compound  case  method  remark  ⁶⁷Zn isotropic hf coupling [MHz]  ⁶⁷Zn hyperfine coupling A_xx (smallest-magnitude principal value) [MHz]  ⁶⁷Zn hyperfine principal value (intermediate in magnitude) [MHz]  ⁶⁷Zn hyperfine principal value (largest in magnitude) [MHz]
amorphous oxide with a metal composition of In:Ga:Zn = 1:1:4  Zn atom (neighbours O at 1.95, 1.97, 2.04 and 2.05 Å; nearest metal Zn at 2.84 Å; 6.15 Å from the defect) at an O vacancy holding one H (charge 0; as H on metal; the missing O was bonded to 1 In and 2 Zn; nearest metals Zn at 1.8 Å, Zn at 1.9 Å, In at 2.5 Å, Zn at 2.8 Å and In at 3.0 Å)  r²SCAN  not checked against measurements; a learned potential made the glass; the isotropic part lacks core polarization; this form is never the stable one in HSE06  7.6  7.0  7.1  8.7